First-principles data

Co₇Ag in P6̄m2, No. 187; MACE-MPA-0 (machine-learned potential); lowest Γ-point phonon frequency excluding acoustic modes (imaginary reported as negative): 82.23 1/cm
InGa4P5 in Cm; MACE-MPA-0 (machine-learned potential); lowest Γ-point phonon frequency excluding acoustic modes (imaginary reported as negative): 69.27 1/cm
BaRuPF in P4/nmm, No. 129; PET-MAD-S 1.6 (machine-learned potential); lowest Γ-point phonon frequency excluding acoustic modes (imaginary reported as negative): 65.42 1/cm
Cu₂In₃Sn₂ in C2/m, No. 12; DFT-PBEsol; lowest Γ-point phonon frequency excluding acoustic modes (imaginary reported as negative): 22.74 1/cm
Sc₄InC₂Pb in P6̄m2, No. 187; DFT-PBEsol; lowest Γ-point phonon frequency excluding acoustic modes (imaginary reported as negative): 47.99 1/cm
MgTi₃Co₄ in R3̄m, No. 166; EAM (force field); lowest Γ-point phonon frequency excluding acoustic modes (imaginary reported as negative): 99.17 1/cm
HfNi₄Au in F4̄3m, No. 216; hybrid DFT (HSE06); lowest Γ-point phonon frequency excluding acoustic modes (imaginary reported as negative): 122.9 1/cm
UAl2 in Fd-3m; DFT-PBEsol; lowest Γ-point phonon frequency excluding acoustic modes (imaginary reported as negative): 25.57 1/cm
Na₂NbVS₄ in P6̄m2, No. 187; SevenNet-l3i5 (machine-learned potential); lowest Γ-point phonon frequency excluding acoustic modes (imaginary reported as negative): 41.91 1/cm
Ca₂PdAu₃Cd₂ in P3m1, No. 156; MACE-MPA-0 (machine-learned potential); lowest Γ-point phonon frequency excluding acoustic modes (imaginary reported as negative): 39.03 1/cm
Ga₂Al₄AsSb₅ in Pmm2, No. 25; MACE-MPA-0 (machine-learned potential); lowest Γ-point phonon frequency excluding acoustic modes (imaginary reported as negative): 42.55 1/cm
Mg₄LaGa₃ in P4/mmm, No. 123; PET-OMat-S (machine-learned potential); lowest Γ-point phonon frequency excluding acoustic modes (imaginary reported as negative): 73.03 1/cm
BAl₄P₄As in R3m, No. 160; PET-OMat-S (machine-learned potential); lowest Γ-point phonon frequency excluding acoustic modes (imaginary reported as negative): 59.33 1/cm
PbPtO3 in Cmcm; MACE-MPA-0+D3(BJ) (machine-learned potential); lowest Γ-point phonon frequency excluding acoustic modes (imaginary reported as negative): 48.37 1/cm
Hg₂ZnTe₃ in I4/mmm, No. 139; hybrid DFT (HSE06); lowest Γ-point phonon frequency excluding acoustic modes (imaginary reported as negative): -62.34 1/cm
AgTlBr₂Cl₂ in Cm, No. 8; PET-OMat-S+D3(BJ) (machine-learned potential); lowest Γ-point phonon frequency excluding acoustic modes (imaginary reported as negative): 31.05 1/cm